## orthorhombic GaY₂P (No. 63)
r2SCAN meta-GGA results
ħω_p: 2.9 eV
rms Fermi velocity: 0.43 ×10⁶ m/s
Fermi-level density of states g(EF) summed over spin: 0.43 per eV per atom
EPC constant λ: 0.28
electron-phonon coupling parameter for transport: 0.31
median phonon energy weighted by α_tr²F(ω)/ω: 17 meV

## tetragonal Ag₄Sc (No. 87)
r2SCAN meta-GGA results
plasma energy ħω_p along a: 4.4 eV
c-axis plasma frequency: 4.5 eV

## cubic NiSc (No. 221)
r2SCAN meta-GGA results
ħω_p: 6.6 eV
rms Fermi velocity: 0.63 ×10⁶ m/s
Fermi-level density of states g(EF) summed over spin: 0.65 per eV per atom
EPC constant λ: 0.27
electron-phonon coupling parameter for transport: 0.32
median phonon energy weighted by α_tr²F(ω)/ω: 14 meV

## Zr3AlN (Cmcm)
r2SCAN meta-GGA results
plasma energy ħω_p along a: 5.3 eV
plasma energy ħω_p in the b direction: 1.8 eV
c-axis plasma frequency: 3.1 eV

## tetragonal In₄Ba (No. 139)
r2SCAN meta-GGA results
ħω_p: 3.9 eV
rms Fermi velocity: 0.93 ×10⁶ m/s
Allen–Dynes logarithmically averaged phonon energy: 6.6 meV
Allen–Dynes root-mean-square phonon frequency ω2: 9.3 meV
Eliashberg function moment 2∫ω α²F(ω) dω: 27 meV²
phonon energy at 50% of the integrated e-ph coupling strength λ: 6.3 meV

## tetragonal Ga₉Ru₅La₂ (No. 139)
r2SCAN meta-GGA results
ħω_p: 2.3 eV
rms Fermi velocity: 0.36 ×10⁶ m/s
Fermi-level density of states g(EF) summed over spin: 0.26 per eV per atom
EPC constant λ: 0.22
electron-phonon coupling parameter for transport: 0.22
median phonon energy weighted by α_tr²F(ω)/ω: 17 meV

## MgZn2-type Os₂Ce
PBEsol + SOC results
ħω_p: 2.6 eV
rms Fermi velocity: 0.20 ×10⁶ m/s
Fermi-level density of states g(EF) summed over spin: 1.17 per eV per atom
EPC constant λ: 0.61
electron-phonon coupling parameter for transport: 0.60
median phonon energy weighted by α_tr²F(ω)/ω: 9.9 meV

## DyMg3 (Fm-3m)
r2SCAN meta-GGA results
ħω_p: 4.8 eV
rms Fermi velocity: 0.69 ×10⁶ m/s
Fermi-level density of states g(EF) summed over spin: 0.45 per eV per atom
EPC constant λ: 0.26
electron-phonon coupling parameter for transport: 0.27
median phonon energy weighted by α_tr²F(ω)/ω: 8.7 meV

## cubic Pb₃Ca (No. 221)
PBEsol + SOC results
ħω_p: 3.5 eV
rms Fermi velocity: 0.70 ×10⁶ m/s
Fermi-level density of states g(EF) summed over spin: 0.27 per eV per atom
EPC constant λ: 0.42
electron-phonon coupling parameter for transport: 0.43
median phonon energy weighted by α_tr²F(ω)/ω: 6.8 meV

## tetragonal Cu₃BiSe₄ (No. 121)
PBEsol + SOC results
plasma energy ħω_p along a: 2.6 eV
c-axis plasma frequency: 2.4 eV

## hexagonal GaPdHf (No. 190)
r2SCAN meta-GGA results
plasma energy ħω_p along a: 0.97 eV
c-axis plasma frequency: 2.9 eV

## tetragonal Pt₃PrB (No. 99)
r2SCAN meta-GGA results
plasma energy ħω_p along a: 3.7 eV
c-axis plasma frequency: 3.8 eV

## orthorhombic Ti₂GeSi (No. 38)
r2SCAN meta-GGA results
plasma energy ħω_p along a: 2.8 eV
plasma energy ħω_p in the b direction: 2.5 eV
c-axis plasma frequency: 2.5 eV

## MgNi2Sb (Fm-3m)
PBEsol + SOC results
ħω_p: 5.6 eV
rms Fermi velocity: 0.64 ×10⁶ m/s
Allen–Dynes logarithmically averaged phonon energy: 9.6 meV
Allen–Dynes root-mean-square phonon frequency ω2: 12 meV
Eliashberg function moment 2∫ω α²F(ω) dω: 80 meV²
phonon energy at 50% of the integrated e-ph coupling strength λ: 8.7 meV

## rhombohedral Ni₂LaSi (No. 166)
r2SCAN meta-GGA results
plasma energy ħω_p along a: 5.7 eV
c-axis plasma frequency: 3.2 eV

## tetragonal Ga₃AgSc₄ (No. 123)
r2SCAN meta-GGA results
ħω_p: 2.9 eV
rms Fermi velocity: 0.32 ×10⁶ m/s
Fermi-level density of states g(EF) summed over spin: 0.62 per eV per atom
EPC constant λ: 0.30
electron-phonon coupling parameter for transport: 0.38
median phonon energy weighted by α_tr²F(ω)/ω: 9.5 meV

## tetragonal Ni₂ZrSi₂ (No. 139)
r2SCAN meta-GGA results
plasma energy ħω_p along a: 4.7 eV
c-axis plasma frequency: 6.5 eV

## ThPd2Ge2 (I4/mmm)
r2SCAN meta-GGA results
plasma energy ħω_p along a: 4.4 eV
c-axis plasma frequency: 6.2 eV

## TaFeP (Pnma)
PBEsol + SOC results
plasma energy ħω_p along a: 1.6 eV
plasma energy ħω_p in the b direction: 1.9 eV
c-axis plasma frequency: 1.6 eV

## hexagonal PbPdLa (No. 189)
PBEsol + SOC results
plasma energy ħω_p along a: 1.8 eV
c-axis plasma frequency: 2.7 eV

## orthorhombic CuZr₃O (No. 63)
r2SCAN meta-GGA results
ħω_p: 3.1 eV
rms Fermi velocity: 0.28 ×10⁶ m/s
Allen–Dynes logarithmically averaged phonon energy: 14 meV
Allen–Dynes root-mean-square phonon frequency ω2: 18 meV
Eliashberg function moment 2∫ω α²F(ω) dω: 230 meV²
phonon energy at 50% of the integrated e-ph coupling strength λ: 14 meV

## orthorhombic Y₄Sb₃Te (No. 47)
r2SCAN meta-GGA results
plasma energy ħω_p along a: 3.5 eV
plasma energy ħω_p in the b direction: 3.5 eV
c-axis plasma frequency: 3.4 eV

## tetragonal ZnIr₂B₂ (No. 139)
PBEsol + SOC results
plasma energy ħω_p along a: 2.9 eV
c-axis plasma frequency: 1.1 eV

## orthorhombic SnAu (No. 62)
r2SCAN meta-GGA results
plasma energy ħω_p along a: 7.8 eV
plasma energy ħω_p in the b direction: 8.0 eV
c-axis plasma frequency: 7.7 eV